Relaxed structures from a DFT study of these cases:
- a 2-atom Fe cluster on monolayer MoSe2
- a single Fe adatom on monolayer MoSe2
- a 3-atom Fe cluster on monolayer MoSe2
- a 4-atom Fe cluster on monolayer MoSe2
- a 5-atom Fe cluster on monolayer MoSe2
- a 6-atom Fe cluster on monolayer MoSe2

They can include metastable forms and reference structures, such as a clean host or a free molecule. Learned potentials proposed many of the starting structures, and made any amorphous part.

A slab (Fe3Mo16Se32, net moment 10 μB), relaxed in r2SCAN+rVV10:
51
Lattice="13.2152 0 0 6.6076 11.4447 0 0 0 21.8" pbc="T T F"
Se 11.552 0.947 2.036
Se 1.649 0.957 2.025
Se 4.951 0.952 2.008
Se 8.261 0.959 2.013
Se 3.298 3.812 2.024
Se 6.579 3.813 1.959
Se 9.942 3.817 1.965
Se 13.217 3.811 2.025
Se 4.94 6.652 1.959
Se 8.264 6.679 1.958
Se 11.583 6.662 1.971
Se 14.863 6.673 2.008
Se 13.224 9.542 2.035
Se 16.525 9.536 2.013
Se 6.625 9.563 1.965
Se 9.909 9.561 1.971
Mo 8.26 2.922 3.604
Mo 6.605 5.721 3.612
Mo 9.918 5.723 3.621
Mo 5.009 8.553 3.604
Mo 8.264 8.589 3.621
Mo 11.514 8.555 3.622
Mo 6.589 0.044 3.672
Mo 4.965 2.856 3.667
Mo 11.554 2.868 3.676
Mo 14.864 2.86 3.685
Mo 13.21 5.727 3.673
Mo 16.519 5.733 3.667
Mo 14.896 8.546 3.672
Mo 6.609 11.433 3.676
Mo 9.913 11.438 3.673
Mo 16.507 11.437 3.675
Se 1.652 0.946 5.335
Se 8.236 1.099 5.329
Se 3.314 3.821 5.324
Se 9.899 3.849 5.299
Se 13.209 3.819 5.335
Se 6.616 3.851 5.295
Se 4.991 6.665 5.295
Se 8.258 6.675 5.266
Se 11.534 6.667 5.305
Se 16.634 9.444 5.328
Se 6.631 9.509 5.299
Se 9.889 9.516 5.305
Se 13.109 9.476 5.347
Se 11.555 0.949 5.362
Se 4.954 0.957 5.377
Se 14.869 6.673 5.378
Fe 16.08 11.19 6.835
Fe 14.883 9.122 6.918
Fe 13.691 11.188 6.919

A slab (Fe3Mo16Se32, net moment 8 μB), relaxed in r2SCAN+rVV10:
51
Lattice="13.2152 0 0 6.6076 11.4447 0 0 0 21.8" pbc="T T F"
Se 1.652 0.96 1.982
Se 4.949 0.959 1.965
Se 8.266 0.961 1.971
Se 11.565 0.964 1.984
Se 3.304 3.848 2.041
Se 6.615 3.825 1.982
Se 9.917 3.815 1.987
Se 13.215 3.809 2.01
Se 8.248 6.668 1.997
Se 11.573 6.67 1.987
Se 6.596 9.526 1.994
Se 9.906 9.529 1.982
Se 13.21 9.534 1.963
Se 16.532 9.542 1.978
Se 4.923 6.656 2.062
Se 14.901 6.656 2.056
Mo 0 0 3.639
Mo 6.605 0.002 3.616
Mo 9.914 0.004 3.637
Mo 4.991 2.855 3.634
Mo 8.261 2.864 3.641
Mo 9.914 5.722 3.645
Mo 8.256 8.58 3.648
Mo 11.565 8.584 3.638
Mo 14.875 8.635 3.632
Mo 9.912 11.442 3.634
Mo 11.55 2.858 3.659
Mo 14.858 2.853 3.655
Mo 6.616 5.696 3.666
Mo 13.198 5.709 3.655
Mo 18.15 8.605 3.666
Mo 3.308 5.708 3.754
Se 1.652 0.929 5.297
Se 4.968 0.937 5.283
Se 11.557 0.944 5.301
Se 8.254 0.952 5.284
Se 6.619 3.797 5.32
Se 9.899 3.815 5.306
Se 13.215 3.793 5.337
Se 8.273 6.674 5.307
Se 11.551 6.682 5.307
Se 9.914 9.538 5.295
Se 6.613 9.551 5.304
Se 13.205 9.568 5.287
Se 16.511 9.566 5.317
Se 3.331 3.662 5.411
Se 5.029 6.721 5.407
Se 14.772 6.804 5.415
Fe 16.441 5.675 6.496
Fe 14.317 5.114 7.189
Fe 15.966 5.302 8.696

A slab (Fe3Mo16Se32, net moment 10 μB), relaxed in r2SCAN+rVV10:
51
Lattice="13.2152 0 0 6.6076 11.4447 0 0 0 21.8" pbc="T T F"
Se 11.638 6.712 1.834
Se 4.95 0.959 1.948
Se 4.956 6.655 1.936
Se 8.201 6.704 1.854
Se 14.882 6.659 1.93
Se 16.528 9.534 1.926
Se 6.599 9.569 1.935
Se 9.905 9.556 1.914
Se 13.227 9.556 1.919
Se 1.637 0.966 1.96
Se 8.263 0.951 1.966
Se 11.542 1.006 2.009
Se 3.299 3.789 1.968
Se 6.647 3.777 1.988
Se 9.899 3.806 1.955
Se 13.165 3.783 2.001
Mo 9.944 5.816 3.422
Mo 11.569 8.581 3.549
Mo 0.009 0.012 3.621
Mo 3.298 0 3.605
Mo 1.642 2.845 3.635
Mo 4.959 2.838 3.622
Mo 8.328 2.814 3.646
Mo 3.308 5.711 3.603
Mo 6.624 5.722 3.587
Mo 13.21 5.736 3.583
Mo 4.959 8.572 3.586
Mo 8.262 8.581 3.56
Mo 14.872 8.575 3.579
Mo 13.195 11.44 3.602
Mo 16.5 11.412 3.614
Mo 11.473 2.926 3.691
Se 8.303 6.638 5.205
Se 4.968 6.67 5.246
Se 11.551 6.659 5.219
Se 14.869 6.679 5.242
Se 6.623 9.513 5.241
Se 9.916 9.516 5.224
Se 13.198 9.506 5.231
Se 16.522 9.485 5.249
Se 8.262 0.834 5.311
Se 1.656 0.941 5.287
Se 4.945 0.937 5.275
Se 11.526 0.895 5.295
Se 3.31 3.812 5.275
Se 6.649 3.821 5.282
Se 13.206 3.862 5.315
Fe 9.934 4.631 5.63
Fe 8.709 2.909 6.437
Fe 11.196 2.952 6.517
Se 9.893 4.081 8.092

A slab (Fe3Mo16Se32, net moment 8 μB), relaxed in PBEsol:
51
Lattice="13.0708 0 0 6.5354 11.3196 0 0 0 21.5617" pbc="T T F"
Se 4.91 0.945 1.913
Se 8.177 0.937 1.942
Se 1.616 0.953 1.934
Se 3.258 3.779 1.929
Se 6.54 3.779 1.926
Se 9.806 3.774 1.938
Se 13.066 3.783 1.94
Se 4.893 6.611 1.936
Se 14.69 6.6 1.947
Se 13.068 9.43 1.937
Se 11.452 0.929 1.952
Se 8.167 6.631 1.985
Se 11.431 6.605 1.957
Se 6.574 9.41 2.016
Se 9.769 9.419 2.003
Se 16.35 9.426 1.952
Mo 0.024 0.017 3.63
Mo 6.531 -0.001 3.598
Mo 3.265 0.054 3.585
Mo 4.901 2.83 3.581
Mo 8.17 2.83 3.598
Mo 11.441 2.827 3.603
Mo 14.7 2.835 3.602
Mo 6.504 5.657 3.599
Mo 9.808 5.651 3.613
Mo 13.064 5.653 3.617
Mo 16.335 5.66 3.602
Mo 4.893 8.462 3.626
Mo 11.453 8.488 3.619
Mo 14.701 8.49 3.606
Mo 16.344 11.314 3.611
Mo 8.179 8.459 3.702
Se 8.165 0.943 5.262
Se 1.649 0.966 5.285
Se 4.909 0.969 5.259
Se 11.435 0.953 5.275
Se 3.271 3.772 5.255
Se 6.52 3.756 5.254
Se 9.808 3.751 5.268
Se 13.072 3.767 5.275
Se 4.886 6.585 5.289
Se 11.415 6.616 5.312
Se 14.707 6.599 5.269
Se 13.087 9.442 5.277
Se 16.325 9.429 5.276
Se 9.921 9.549 5.344
Se 8.152 6.46 5.354
Se 6.465 9.466 5.364
Fe 8.253 8.44 6.453
Fe 9.842 7.083 7.289
Fe 9.876 9.179 7.806

A slab (Fe3Mo16Se32, net moment 8 μB), relaxed in rev-vdW-DF2:
51
Lattice="13.2148 0 0 6.6074 11.4444 0 0 0 21.7994" pbc="T T F"
Se 4.963 0.957 1.946
Se 8.267 0.948 1.974
Se 11.577 0.939 1.982
Se 1.635 0.964 1.965
Se 3.295 3.821 1.962
Se 6.612 3.82 1.957
Se 9.914 3.813 1.967
Se 13.211 3.823 1.971
Se 4.946 6.682 1.968
Se 8.258 6.702 2.017
Se 11.558 6.678 1.982
Se 14.855 6.673 1.977
Se 6.643 9.515 2.048
Se 9.881 9.525 2.033
Se 13.21 9.532 1.97
Se 16.529 9.531 1.981
Mo 6.603 0 3.638
Mo 3.302 0.055 3.626
Mo 4.956 2.863 3.623
Mo 8.259 2.861 3.639
Mo 11.566 2.857 3.642
Mo 14.862 2.867 3.643
Mo 6.576 5.717 3.639
Mo 9.922 5.711 3.649
Mo 16.514 5.722 3.645
Mo 14.864 8.582 3.645
Mo 0.021 0.019 3.67
Mo 13.207 5.718 3.655
Mo 4.944 8.556 3.664
Mo 8.271 8.558 3.742
Mo 11.578 8.575 3.66
Mo 16.524 11.439 3.653
Se 1.665 0.979 5.334
Se 4.965 0.98 5.309
Se 8.255 0.953 5.311
Se 11.562 0.965 5.325
Se 3.306 3.814 5.306
Se 6.593 3.8 5.305
Se 9.918 3.792 5.315
Se 13.215 3.812 5.323
Se 4.941 6.659 5.338
Se 14.864 6.673 5.319
Se 13.232 9.544 5.325
Se 16.504 9.531 5.325
Se 8.254 6.536 5.397
Se 11.541 6.68 5.359
Se 6.534 9.57 5.409
Se 10.025 9.651 5.394
Fe 8.337 8.528 6.544
Fe 9.818 7.11 7.492
Fe 9.971 9.254 7.9

A slab (Fe3Mo16Se32, net moment 8 μB), relaxed in PBEsol:
51
Lattice="13.0708 0 0 6.5354 11.3196 0 0 0 21.5617" pbc="T T F"
Se 1.633 0.95 1.939
Se 4.897 0.947 1.925
Se 8.177 0.947 1.932
Se 11.437 0.953 1.944
Se 6.544 3.78 1.936
Se 9.811 3.768 1.942
Se 8.154 6.598 1.946
Se 11.438 6.603 1.928
Se 6.522 9.424 1.95
Se 9.796 9.429 1.938
Se 13.071 9.429 1.924
Se 16.346 9.437 1.942
Se 3.269 3.808 1.994
Se 13.07 3.765 1.952
Se 4.865 6.581 2.012
Se 14.745 6.586 2.003
Mo 3.268 0 3.597
Mo 6.535 0 3.584
Mo 9.805 0.003 3.606
Mo 13.069 0.001 3.602
Mo 4.935 2.826 3.597
Mo 8.171 2.831 3.603
Mo 11.432 2.83 3.621
Mo 14.695 2.828 3.613
Mo 6.542 5.634 3.623
Mo 13.052 5.649 3.595
Mo 9.804 5.66 3.597
Mo 8.164 8.487 3.607
Mo 11.439 8.488 3.596
Mo 14.71 8.53 3.605
Mo 17.951 8.506 3.628
Mo 3.269 5.643 3.711
Se 1.633 0.926 5.264
Se 4.914 0.928 5.254
Se 8.164 0.943 5.258
Se 11.434 0.939 5.272
Se 6.546 3.757 5.287
Se 9.794 3.777 5.27
Se 13.082 3.783 5.3
Se 8.184 6.6 5.269
Se 11.425 6.605 5.261
Se 6.541 9.446 5.272
Se 9.805 9.434 5.26
Se 13.057 9.457 5.26
Se 16.33 9.454 5.291
Se 3.297 3.627 5.374
Se 4.984 6.649 5.372
Se 14.597 6.694 5.359
Fe 16.297 5.619 6.439
Fe 14.319 5.004 7.222
Fe 15.944 5.623 8.604

A slab (Fe3Mo16Se32, net moment 8 μB), relaxed in rev-vdW-DF2:
51
Lattice="13.2148 0 0 6.6074 11.4444 0 0 0 21.7994" pbc="T T F"
Se 1.652 0.96 1.971
Se 4.952 0.955 1.954
Se 8.268 0.958 1.963
Se 11.565 0.963 1.976
Se 3.308 3.846 2.025
Se 6.619 3.822 1.967
Se 9.92 3.812 1.974
Se 13.216 3.808 1.985
Se 4.918 6.654 2.048
Se 8.244 6.67 1.978
Se 11.561 6.674 1.96
Se 14.902 6.66 2.03
Se 6.593 9.528 1.981
Se 9.902 9.534 1.968
Se 13.215 9.535 1.952
Se 16.529 9.543 1.969
Mo 3.305 -0.001 3.638
Mo 6.608 0 3.623
Mo 9.914 0.004 3.645
Mo 13.214 0.001 3.643
Mo 4.993 2.853 3.635
Mo 8.264 2.862 3.644
Mo 9.911 5.723 3.641
Mo 13.196 5.714 3.638
Mo 8.253 8.58 3.647
Mo 11.563 8.583 3.633
Mo 14.874 8.623 3.637
Mo 11.559 2.862 3.66
Mo 14.859 2.86 3.655
Mo 6.616 5.695 3.665
Mo 18.149 8.603 3.668
Mo 3.296 5.705 3.752
Se 1.65 0.936 5.315
Se 4.97 0.937 5.304
Se 8.255 0.952 5.307
Se 11.561 0.951 5.322
Se 6.62 3.797 5.336
Se 9.905 3.818 5.321
Se 8.272 6.674 5.322
Se 11.55 6.682 5.311
Se 6.612 9.55 5.322
Se 9.914 9.536 5.309
Se 13.203 9.559 5.305
Se 16.508 9.558 5.338
Se 3.337 3.669 5.414
Se 13.226 3.827 5.35
Se 5.031 6.719 5.421
Se 14.757 6.766 5.407
Fe 16.465 5.671 6.527
Fe 14.491 5.06 7.348
Fe 16.185 5.512 8.725

A slab (Fe4Mo16Se32, net moment 12 μB), relaxed in r2SCAN+rVV10:
52
Lattice="13.2152 0 0 6.6076 11.4447 0 0 0 21.8" pbc="T T F"
Se 1.633 0.94 2.049
Se 4.952 0.95 1.992
Se 11.589 0.94 2.049
Se 8.269 0.952 1.999
Se 3.309 3.815 1.975
Se 6.613 3.812 1.997
Se 9.921 3.813 2
Se 13.208 3.817 1.984
Se 4.957 6.667 1.972
Se 8.264 6.679 1.99
Se 11.564 6.683 1.991
Se 14.863 6.678 1.981
Se 9.921 9.538 1.963
Se 13.209 9.537 1.988
Se 16.508 9.549 1.982
Se 6.611 9.563 2.054
Mo 4.948 2.866 3.647
Mo 14.869 2.91 3.64
Mo 3.304 5.721 3.634
Mo 6.601 5.726 3.646
Mo 9.916 5.724 3.65
Mo 13.216 5.721 3.644
Mo 8.314 8.591 3.643
Mo 11.551 8.594 3.644
Mo 14.865 8.583 3.642
Mo 18.122 8.556 3.636
Mo 9.927 11.393 3.648
Mo 13.217 11.44 3.646
Mo 13.209 0.005 3.739
Mo 8.266 2.859 3.656
Mo 11.574 2.878 3.664
Mo 16.511 11.429 3.667
Se 4.965 0.947 5.307
Se 8.245 0.95 5.311
Se 3.311 3.837 5.302
Se 6.606 3.817 5.301
Se 9.91 3.831 5.313
Se 13.221 3.835 5.319
Se 4.94 6.66 5.3
Se 8.267 6.675 5.303
Se 11.57 6.68 5.302
Se 14.867 6.677 5.293
Se 13.216 9.532 5.301
Se 16.504 9.52 5.316
Se 1.742 1.028 5.365
Se 11.498 0.996 5.377
Se 6.578 9.403 5.351
Se 9.902 9.543 5.365
Fe 6.662 11.42 6.665
Fe 8.86 10.982 7.365
Fe 7.146 9.437 7.682
Fe 7.144 11.396 8.909

A slab (Fe4Mo16Se32, net moment 12 μB), relaxed in r2SCAN+rVV10:
52
Lattice="13.2152 0 0 6.6076 11.4447 0 0 0 21.8" pbc="T T F"
Se 1.645 0.949 2.03
Se 4.952 0.961 2.023
Se 8.254 0.957 1.999
Se 11.565 0.965 2.021
Se 3.31 3.81 2.022
Se 6.607 3.817 2.03
Se 9.886 3.806 1.965
Se 13.241 3.814 1.966
Se 4.956 6.673 2.004
Se 8.239 6.655 1.964
Se 11.566 6.675 1.958
Se 14.884 6.665 1.973
Se 6.621 9.532 2.017
Se 16.521 9.539 2.036
Se 9.925 9.564 1.964
Se 13.216 9.559 1.972
Mo 11.563 2.924 3.618
Mo 9.905 5.718 3.61
Mo 13.219 5.721 3.621
Mo 8.317 8.552 3.614
Mo 11.564 8.588 3.617
Mo 14.816 8.553 3.63
Mo 9.879 0.043 3.669
Mo 8.27 2.849 3.671
Mo 4.953 2.861 3.685
Mo 14.86 2.87 3.672
Mo 6.603 5.738 3.674
Mo 16.517 5.727 3.668
Mo 4.982 8.545 3.667
Mo 6.602 11.435 3.666
Mo 9.914 11.434 3.674
Mo 13.219 11.443 3.667
Se 4.96 0.945 5.332
Se 11.537 1.09 5.329
Se 3.296 3.822 5.332
Se 6.617 3.82 5.327
Se 13.211 3.849 5.301
Se 9.916 3.852 5.301
Se 8.296 6.662 5.3
Se 11.558 6.675 5.264
Se 14.84 6.66 5.304
Se 6.722 9.445 5.328
Se 9.942 9.514 5.3
Se 13.186 9.522 5.302
Se 16.418 9.485 5.33
Se 1.647 0.952 5.351
Se 8.255 0.952 5.383
Se 4.951 6.676 5.38
Fe 19.379 11.177 6.835
Fe 18.181 9.068 6.878
Fe 16.957 11.195 6.904
Fe 18.21 10.484 8.744

A slab (Fe4Mo16Se32, net moment 12 μB), relaxed in r2SCAN+rVV10:
52
Lattice="13.2152 0 0 6.6076 11.4447 0 0 0 21.8" pbc="T T F"
Se 1.66 0.956 2.018
Se 4.973 0.979 1.968
Se 8.256 0.979 1.971
Se 11.573 0.954 2.032
Se 3.297 3.812 2.034
Se 6.608 3.82 2.025
Se 9.906 3.813 2.005
Se 13.212 3.828 2.011
Se 4.959 6.67 2.025
Se 8.259 6.674 2.029
Se 11.534 6.676 1.965
Se 14.9 6.679 1.962
Se 6.605 9.524 1.992
Se 9.892 9.516 1.961
Se 13.217 9.54 1.962
Se 16.538 9.522 1.976
Mo 6.611 0.006 3.625
Mo 13.219 5.787 3.609
Mo 11.553 8.583 3.614
Mo 14.87 8.58 3.622
Mo 9.969 11.411 3.611
Mo 16.468 11.421 3.624
Mo 4.959 2.849 3.675
Mo 8.265 2.856 3.674
Mo 11.541 2.904 3.667
Mo 14.848 2.873 3.666
Mo 6.606 5.72 3.685
Mo 9.923 5.709 3.67
Mo 16.509 5.729 3.677
Mo 4.962 8.589 3.671
Mo 8.249 8.601 3.669
Mo 6.631 11.378 3.665
Se 1.757 0.863 5.319
Se 4.98 0.929 5.301
Se 8.239 0.935 5.308
Se 11.47 0.889 5.333
Se 6.61 3.807 5.335
Se 13.186 3.962 5.327
Se 4.952 6.682 5.334
Se 8.27 6.682 5.324
Se 11.571 6.713 5.296
Se 14.858 6.71 5.303
Se 9.942 9.527 5.302
Se 13.211 9.534 5.267
Se 16.492 9.528 5.3
Se 3.297 3.811 5.356
Se 9.912 3.813 5.382
Se 6.607 9.533 5.39
Fe 14.419 2.632 6.819
Fe 13.244 0.513 6.913
Fe 11.983 2.609 6.89
Fe 13.266 1.953 8.745

A slab (Fe4Mo16Se32, net moment 12 μB), relaxed in r2SCAN+rVV10:
52
Lattice="13.2152 0 0 6.6076 11.4447 0 0 0 21.8" pbc="T T F"
Se 11.569 0.95 1.979
Se 1.655 0.953 1.989
Se 4.953 0.96 1.996
Se 8.253 0.954 1.974
Se 3.307 3.811 1.997
Se 6.593 3.841 2.048
Se 9.92 3.809 1.963
Se 13.222 3.812 1.979
Se 4.978 6.663 2.049
Se 8.228 6.675 2.046
Se 11.56 6.682 1.974
Se 14.873 6.672 1.983
Se 6.612 9.537 1.996
Se 9.905 9.536 1.995
Se 13.213 9.538 1.989
Se 16.525 9.534 1.983
Mo 0.004 0.003 3.648
Mo 6.606 0.002 3.646
Mo 9.91 0.002 3.634
Mo 1.652 2.857 3.65
Mo 8.285 2.859 3.622
Mo 11.571 2.857 3.636
Mo 9.925 5.702 3.62
Mo 13.213 5.722 3.634
Mo 11.561 8.584 3.646
Mo 14.87 8.582 3.642
Mo 3.303 0 3.651
Mo 4.931 2.848 3.673
Mo 6.616 5.718 3.727
Mo 16.495 5.7 3.657
Mo 8.258 8.612 3.672
Mo 18.178 8.616 3.657
Se 4.95 0.931 5.316
Se 1.649 0.955 5.308
Se 8.273 0.959 5.293
Se 11.561 0.956 5.298
Se 3.284 3.806 5.327
Se 9.925 3.808 5.29
Se 13.212 3.816 5.298
Se 4.865 6.729 5.344
Se 11.565 6.661 5.291
Se 14.843 6.676 5.302
Se 13.219 9.535 5.301
Se 6.605 9.56 5.326
Se 9.928 9.552 5.316
Se 16.507 9.558 5.301
Se 6.605 3.691 5.432
Se 8.366 6.741 5.431
Fe 6.595 5.731 6.613
Fe 9.705 3.935 7.725
Fe 7.409 3.92 7.789
Fe 8.571 5.932 7.789

A slab (Fe4Mo16Se32, net moment 14 μB), relaxed in r2SCAN+rVV10:
52
Lattice="13.2152 0 0 6.6076 11.4447 0 0 0 21.8" pbc="T T F"
Se 1.645 0.95 1.985
Se 4.96 0.958 1.976
Se 8.262 0.963 2.002
Se 11.562 0.954 1.993
Se 3.296 3.81 1.974
Se 6.622 3.834 2.025
Se 9.905 3.806 2.001
Se 13.208 3.81 1.986
Se 4.98 6.679 2.025
Se 8.241 6.667 2.034
Se 11.563 6.674 1.984
Se 14.873 6.677 1.976
Se 6.598 9.535 2.001
Se 9.908 9.537 1.985
Se 13.218 9.539 1.992
Se 16.528 9.535 2.002
Mo 3.303 0.004 3.638
Mo 6.607 0.003 3.648
Mo 4.947 2.867 3.623
Mo 14.854 2.854 3.644
Mo 3.304 5.712 3.623
Mo 13.218 5.72 3.638
Mo 11.562 8.582 3.645
Mo 14.87 8.582 3.648
Mo 9.917 0.003 3.654
Mo 13.211 0.003 3.653
Mo 8.272 2.857 3.679
Mo 11.563 2.856 3.655
Mo 6.589 5.712 3.697
Mo 9.936 5.705 3.654
Mo 8.256 8.614 3.656
Mo 18.174 8.597 3.679
Se 8.262 0.934 5.319
Se 1.654 0.953 5.306
Se 4.946 0.965 5.297
Se 11.566 0.954 5.316
Se 3.288 3.806 5.313
Se 9.928 3.813 5.328
Se 13.216 3.818 5.306
Se 8.324 6.712 5.308
Se 11.586 6.678 5.305
Se 14.872 6.662 5.296
Se 13.213 9.536 5.303
Se 16.504 9.549 5.319
Se 6.613 9.555 5.328
Se 9.925 9.557 5.306
Se 6.597 3.726 5.404
Se 4.873 6.711 5.404
Fe 6.682 5.766 6.816
Fe 3.439 3.892 7.726
Fe 5.729 3.867 7.808
Fe 4.562 5.888 7.808

A slab (Fe4Mo16Se32, net moment 10 μB), relaxed in r2SCAN+rVV10:
52
Lattice="13.2152 0 0 6.6076 11.4447 0 0 0 21.8" pbc="T T F"
Se 8.249 6.638 1.936
Se 11.582 6.666 1.94
Se 9.939 9.565 1.936
Se 11.587 0.934 2.035
Se 4.927 0.967 1.998
Se 8.253 0.957 1.969
Se 3.288 3.824 2.022
Se 6.582 3.834 1.998
Se 9.912 3.794 1.95
Se 13.233 3.806 1.981
Se 14.883 6.666 1.981
Se 13.234 9.547 1.951
Se 16.547 9.526 2.035
Se 1.6 0.933 2.071
Se 4.948 6.731 2.071
Se 6.595 9.545 2.052
Mo 6.599 0.003 3.629
Mo 9.886 0.014 3.639
Mo 8.252 2.867 3.628
Mo 11.569 2.901 3.632
Mo 9.92 5.711 3.593
Mo 13.218 5.721 3.628
Mo 8.35 8.531 3.576
Mo 11.577 8.582 3.593
Mo 14.835 8.559 3.633
Mo 4.944 2.868 3.666
Mo 14.847 2.88 3.683
Mo 6.629 5.736 3.664
Mo 16.493 5.731 3.683
Mo 18.178 8.632 3.743
Mo 9.91 11.419 3.664
Mo 19.785 11.415 3.743
Se 4.959 0.945 5.305
Se 8.224 0.974 5.293
Se 3.298 3.818 5.334
Se 6.617 3.816 5.306
Se 9.903 3.841 5.275
Se 13.195 3.846 5.316
Se 8.319 6.651 5.279
Se 11.559 6.678 5.255
Se 14.83 6.677 5.316
Se 9.963 9.498 5.279
Se 13.188 9.531 5.276
Se 1.668 0.963 5.39
Se 11.457 1.057 5.385
Se 4.955 6.659 5.389
Se 6.88 9.38 5.431
Se 16.377 9.578 5.385
Fe 18.242 8.86 6.631
Fe 19.622 11.247 6.628
Fe 17.428 10.918 7.234
Fe 18.987 10.021 8.582

A slab (Fe4Mo16Se32, net moment 10 μB), relaxed in r2SCAN+rVV10:
52
Lattice="13.2152 0 0 6.6076 11.4447 0 0 0 21.8" pbc="T T F"
Se 1.642 0.917 1.904
Se 4.964 0.923 1.909
Se 8.263 0.952 1.928
Se 11.559 0.951 1.928
Se 6.643 3.826 1.903
Se 9.911 3.812 1.914
Se 13.178 3.825 1.903
Se 4.983 6.701 1.904
Se 8.256 6.674 1.934
Se 11.568 6.674 1.934
Se 14.845 6.698 1.909
Se 6.605 9.538 1.914
Se 9.912 9.543 1.934
Se 13.219 9.539 1.915
Se 16.52 9.541 1.928
Se 3.299 3.812 2.134
Mo 9.911 0 3.586
Mo 5.138 2.766 3.593
Mo 14.676 2.752 3.592
Mo 8.281 2.862 3.581
Mo 11.539 2.861 3.581
Mo 6.611 5.724 3.602
Mo 9.912 5.716 3.583
Mo 13.211 5.723 3.603
Mo 16.527 5.927 3.593
Mo 4.967 8.602 3.581
Mo 8.255 8.587 3.583
Mo 11.569 8.587 3.583
Mo 14.858 8.603 3.581
Mo 6.595 11.424 3.582
Mo 9.91 11.441 3.603
Mo 13.228 11.427 3.581
Fe 3.286 3.803 4.688
Se 8.269 0.949 5.24
Se 11.553 0.948 5.239
Se 9.911 3.813 5.246
Se 8.28 6.688 5.238
Se 11.544 6.688 5.239
Se 6.606 9.537 5.246
Se 9.912 9.515 5.239
Se 13.218 9.539 5.245
Se 16.52 9.548 5.24
Se 1.645 0.868 5.309
Se 4.96 0.875 5.304
Se 6.683 3.853 5.309
Se 13.137 3.852 5.309
Se 5.026 6.722 5.309
Se 14.801 6.719 5.304
Fe 1.989 3.056 6.394
Fe 4.61 3.064 6.384
Fe 3.306 5.321 6.383
Se 3.302 3.814 8.219

A slab (Fe4Mo16Se32, net moment 12 μB), relaxed in PBEsol:
52
Lattice="13.0708 0 0 6.5354 11.3196 0 0 0 21.5617" pbc="T T F"
Se 1.633 0.944 1.942
Se 4.901 0.947 1.945
Se 8.165 0.94 1.93
Se 11.44 0.943 1.939
Se 3.265 3.773 1.948
Se 9.812 3.768 1.918
Se 13.072 3.771 1.939
Se 11.438 6.609 1.93
Se 14.713 6.599 1.944
Se 6.534 9.435 1.948
Se 9.8 9.432 1.944
Se 13.072 9.432 1.946
Se 16.346 9.428 1.944
Se 6.521 3.801 1.992
Se 4.928 6.588 2.003
Se 8.139 6.601 1.992
Mo 0.003 0.003 3.61
Mo 3.266 0.001 3.606
Mo 6.534 0.002 3.607
Mo 9.802 0.002 3.6
Mo 1.633 2.826 3.61
Mo 4.874 2.819 3.623
Mo 8.19 2.827 3.584
Mo 11.438 2.829 3.603
Mo 9.816 5.643 3.584
Mo 16.324 5.639 3.621
Mo 13.069 5.659 3.6
Mo 8.165 8.52 3.623
Mo 11.435 8.49 3.606
Mo 14.709 8.487 3.608
Mo 17.983 8.513 3.621
Mo 6.547 5.653 3.683
Se 1.633 0.944 5.274
Se 4.894 0.923 5.277
Se 8.18 0.949 5.265
Se 11.435 0.946 5.269
Se 3.251 3.764 5.293
Se 9.804 3.773 5.265
Se 13.068 3.774 5.269
Se 11.437 6.591 5.265
Se 14.685 6.602 5.273
Se 4.82 6.65 5.334
Se 9.817 9.45 5.277
Se 13.073 9.432 5.269
Se 6.535 9.452 5.293
Se 16.33 9.45 5.273
Se 6.533 3.646 5.364
Se 8.279 6.669 5.363
Fe 6.56 5.646 6.504
Fe 9.527 3.933 7.649
Fe 7.303 3.847 7.68
Fe 8.49 5.902 7.679

A slab (Fe4Mo16Se32, net moment 12 μB), relaxed in rev-vdW-DF2:
52
Lattice="13.2148 0 0 6.6074 11.4444 0 0 0 21.7994" pbc="T T F"
Se 1.651 0.954 1.971
Se 4.954 0.957 1.975
Se 8.254 0.952 1.961
Se 11.565 0.954 1.968
Se 3.301 3.814 1.977
Se 6.596 3.841 2.028
Se 9.918 3.811 1.951
Se 13.216 3.813 1.968
Se 4.982 6.661 2.034
Se 8.231 6.673 2.028
Se 11.562 6.681 1.961
Se 14.875 6.672 1.973
Se 6.607 9.539 1.977
Se 9.907 9.536 1.975
Se 13.216 9.537 1.976
Se 16.526 9.532 1.973
Mo 0.003 0.003 3.648
Mo 3.302 0.001 3.646
Mo 6.605 0.001 3.646
Mo 9.911 0.002 3.638
Mo 1.65 2.857 3.648
Mo 8.282 2.858 3.628
Mo 11.566 2.86 3.643
Mo 9.925 5.705 3.627
Mo 13.213 5.722 3.638
Mo 11.561 8.584 3.645
Mo 14.871 8.581 3.647
Mo 4.926 2.848 3.663
Mo 6.618 5.716 3.727
Mo 16.502 5.701 3.66
Mo 8.256 8.615 3.663
Mo 18.181 8.608 3.66
Se 4.947 0.933 5.327
Se 1.65 0.955 5.321
Se 8.27 0.955 5.313
Se 11.561 0.955 5.317
Se 3.285 3.805 5.341
Se 9.916 3.812 5.316
Se 13.213 3.816 5.317
Se 11.568 6.666 5.313
Se 14.847 6.675 5.321
Se 13.217 9.536 5.318
Se 6.607 9.558 5.341
Se 9.925 9.555 5.327
Se 16.51 9.555 5.321
Se 6.603 3.689 5.419
Se 4.872 6.724 5.379
Se 8.366 6.743 5.418
Fe 6.628 5.711 6.587
Fe 7.366 3.904 7.793
Fe 9.614 3.986 7.758
Fe 8.562 5.973 7.792
